Simulation summary

According to MACE-MPA-0 (machine-learned potential), η-Cu$_{2}$In in P6$_{3}$/mmc (at p = 10 GPa) has a cell volume per atom of 14.3 Å3/atom.